DFT results

cubic yttrium(III) oxide [Ia-3], Bi substitutional on Y, charge -1, spin 1/2, on the Y site with 6 O at a mean 2.28 Å, about C3 symmetry, nucleus: Y with 6 O at 2.19 to 2.38 Å, 3.56 Å from the atom with the most spin, mean of 3 alike
functional: DD-PBE0 on HSE06 geometries
remark: this charge is never the stable one; the isotropic part lacks core polarization
isotropic ⁸⁹Y hyperfine coupling a: 0.45 MHz
axial ⁸⁹Y hyperfine coupling b (A∥ = a + 2b): -0.33 MHz